DFT results

When the CoCp(CO)2/Al(CH3)3/H2 thermal ALD process for CoAl on Al/Co-terminated CoAl(110) (doses: 10 Pa for 2 s then 100 Pa for 10 s then 100 Pa for 10 s, with 5 s purges) is calculated with a mean-field microkinetic model on r2SCAN+rVV10//rev-vdW-DF2 (worse than guessing on published processes) (remark: this model missed its lab check; the model has no sink for the precursor's carbon, so any that stays limits growth; the slab's lower magnetic state isn't used; no growth of CoAl, with solid C favoured; that may be false, as this functional puts deposition too far uphill; not yet steady), the net Al loading per cycle at T = 300 °C is 0.00 atoms/nm² and the net Co loading per cycle at T = 300 °C is 0.00 atoms/nm².
We ran a mean-field microkinetic model on rev-vdW-DF2 (worse than guessing on published processes) on the thermal ALD cycle Ta(CH3)3Cl2 → purge → Al(C2H5)3 → purge for Al3Ta on the Al-terminated (110) surface of Al3Ta (doses: 10 Pa for 2 s then 100 Pa for 10 s, with 5 s purges) (remark: this model missed its lab check; growth from the precursor alone may be false; the model has no sink for the precursor's carbon, so any that stays limits growth; saturation is unsure, as dense layers rebuild the surface; growth, off the film's composition, with solid C favoured; the co-reactant alone keeps depositing its own metal) and found that its net Al loading per cycle at T = 200 °C is 27 atoms/nm² and its net Ta loading per cycle at T = 200 °C is 3.0 atoms/nm².
We ran a mean-field microkinetic model on optB88-vdW//rev-vdW-DF2 (worse than guessing on published processes) on thermal ALD of NiAl on Al/Ni-terminated NiAl(110) from Ni(CH2CHCH2)Cp, then Al(CH3)3 (doses: 10 Pa for 2 s then 100 Pa for 10 s, with 5 s purges) (remark: this model missed its lab check; the model has no sink for the precursor's carbon, so any that stays limits growth; no growth of NiAl, with solid C favoured; that may be false, as this functional puts deposition too far uphill; not yet steady) and found that its net Al loading per cycle at T = 200 °C is 0.00 atoms/nm², its net Ni loading per cycle at T = 200 °C is 0.00 atoms/nm², its net Al loading per cycle at T = 300 °C is 0.011 atoms/nm², its net Ni loading per cycle at T = 300 °C is 0.00 atoms/nm², its net Al loading per cycle at T = 400 °C is 0.046 atoms/nm² and its net Ni loading per cycle at T = 400 °C is 0.00 atoms/nm².
When thermal ALD of Al3Ti on Al-terminated Al3Ti(110) from TiCl4, then Al(CH3)2Cl, then H2 (doses: 10 Pa for 2 s then 100 Pa for 10 s then 100 Pa for 10 s, with 5 s purges) is calculated with a mean-field microkinetic model on optB88-vdW//rev-vdW-DF2 (worse than guessing on published processes) (remark: this model missed its lab check; saturation is unsure, as dense layers rebuild the surface; no growth of Al3Ti, with solid TiC favoured; that may be false, as this functional puts deposition too far uphill), the net Al loading per cycle at T = 200 °C is -0.023 atoms/nm² and the net Ti loading per cycle at T = 200 °C is -0.0076 atoms/nm².
We ran a mean-field microkinetic model on r2SCAN+rVV10//rev-vdW-DF2 (worse than guessing on published processes) on three-step thermal ALD of TiAl on aluminum-terminated γ-phase TiAl(110) with TiBr4, AlCl3 and H2 dosed in that order (doses: 10 Pa for 2 s then 100 Pa for 10 s then 100 Pa for 10 s, with 5 s purges) (remark: this model missed its lab check; saturation is unsure, as dense layers rebuild the surface; the slab's lower magnetic state isn't used; etching; that may be false, as this functional puts deposition too far uphill; the amount may depend on the film's assumed reach) and found that its net Al loading per cycle at T = 300 °C is -6.7 atoms/nm², its net Ti loading per cycle at T = 300 °C is -6.7 atoms/nm², its net Al loading per cycle at T = 400 °C is -7.5 atoms/nm² and its net Ti loading per cycle at T = 400 °C is -7.5 atoms/nm².
We ran a mean-field microkinetic model on optB88-vdW//rev-vdW-DF2 (worse than guessing on published processes) on thermal ALD of CuAl2 on Al-terminated θ-CuAl2(001) from Cu(dmap)2, then Al(CH3)3, then H2 (doses: 10 Pa for 2 s then 100 Pa for 10 s then 100 Pa for 10 s, with 5 s purges, dmap: 1-dimethylamino-2-propoxide) (remark: this model missed its lab check; the precursor already loosens a ligand as it lands; the model has no sink for the precursor's carbon, so any that stays limits growth; saturation is unsure, as dense layers rebuild the surface; self-limited growth, off the film's composition, with solid Al2O3 favoured) and found that its net Al loading per cycle at T = 300 °C is 0.32 atoms/nm² and its net Cu loading per cycle at T = 300 °C is 0.80 atoms/nm².
We ran a mean-field microkinetic model on optB88-vdW//rev-vdW-DF2 (worse than guessing on published processes) on thermal ALD of IrAl on Al/Ir-terminated IrAl(110) from Ir(EtCp)(cod), then AlCl3, then H2 (doses: 10 Pa for 2 s then 100 Pa for 10 s then 100 Pa for 10 s, with 5 s purges, cod: 1,5-cyclooctadiene) (remark: this model missed its lab check; the model has no sink for the precursor's carbon, so any that stays limits growth; no growth of IrAl; that may be false, as this functional puts deposition too far uphill; not yet steady) and found that its net Al loading per cycle at T = 200 °C is 0.012 atoms/nm² and its net Ir loading per cycle at T = 200 °C is 0.00 atoms/nm².
We ran a mean-field microkinetic model on rev-vdW-DF2 (worse than guessing on published processes) on Al3Sc-on-Al3Sc(111) atomic layer deposition (thermal, Al/Sc-terminated substrate, Sc(C5H7O2)3 → AlCl3 → H2) (doses: 10 Pa for 2 s then 100 Pa for 10 s then 100 Pa for 10 s, with 5 s purges, acac: acetylacetonate) (remark: this model missed its lab check; the model has no sink for the precursor's carbon, so any that stays limits growth; saturation is unsure, as dense layers rebuild the surface; etching, with solid C favoured; that may be false, as this functional puts deposition too far uphill; the amount may depend on the film's assumed reach) and found that its net Al loading per cycle at T = 400 °C is -11 atoms/nm² and its net Sc loading per cycle at T = 400 °C is -3.8 atoms/nm².
When the thermal RhAl ALD sequence [RhCl(CO)2]2/purge/AlCl3/purge/H2/purge on Al/Rh-terminated RhAl(110) (doses: 10 Pa for 2 s then 100 Pa for 10 s then 100 Pa for 10 s, with 5 s purges) is calculated with a mean-field microkinetic model on optB88-vdW//rev-vdW-DF2 (worse than guessing on published processes) (remark: this model missed its lab check; growth from the precursor alone may be false; the model has no sink for the precursor's carbon, so any that stays limits growth; no growth of RhAl; that may be false, as this functional puts deposition too far uphill; not yet steady), the net Al loading per cycle at T = 100 °C is 0.00 atoms/nm² and the net Rh loading per cycle at T = 100 °C is 0.029 atoms/nm².
We ran a mean-field microkinetic model on RPBE//rev-vdW-DF2 (worse than guessing on published processes) on RuAl ALD (thermal, substrate: Al-terminated RuAl(100), pulse 1: RuF5, pulse 2: Al(N(CH3)2)3, pulse 3: H2) (doses: 10 Pa for 2 s then 100 Pa for 10 s then 100 Pa for 10 s, with 5 s purges) (remark: this model missed its lab check; saturation is unsure, as dense layers rebuild the surface; no growth of RuAl, with solid AlF3 favoured; that may be false, as this functional puts deposition too far uphill; the co-reactant alone keeps depositing its own metal) and found that its net Al loading per cycle at T = 200 °C is 0.00 atoms/nm² and its net Ru loading per cycle at T = 200 °C is 0.00 atoms/nm².